| Formula | System | Method | Remark | Result |
|---|---|---|---|---|
| monoclinic HfO2 | pair made of a F atom occupying an O lattice site and an Y atom occupying a Hf lattice site (F_O–Y_Hf), charge -1, spin 1/2, on the O site with 3 Hf at a mean 2.08 Å, about C1 symmetry, nucleus: F with 2 Hf at 2.16 to 2.22 Å, 1 Y at 2.24 Å and 1 O at 2.47 Å, part of the defect, 2.16 Å from the atom with the most spin | r2SCAN on HSE06 geometries | - | Voronoi atomic spin population ρ 0.009 electrons |
| θ-CuAl2 (211) twin boundary with W replacing Al | 2.71 solute atoms per nm² | PBEsol + Landauer transport | the same calculation in r2SCAN missed its lab check on pure metals' clean boundaries; may include another fault beside the boundary; may not be converged | additional specific resistance due to the solute 0.327 fΩ m²; AR 1.19 fΩ m²; electron reflection coefficient R (mean) 54.1 %; G/A (Landauer) 0.4532 ×10¹⁵ S/m² |